Simulation summary

formula & space group & theory & mean distance from the Pd site to its 6 nearest neighbours [Å] \\
\hline
PdWSe4 & P2/m, No. 10 & rev-vdW-DF2 & 2.569 \\
PdMoTe4 & P2/m, No. 10 & r2SCAN+rVV10 & 2.728 \\
ZrTi2PdSi4 & Pm & DFT-PBEsol & 2.628 \\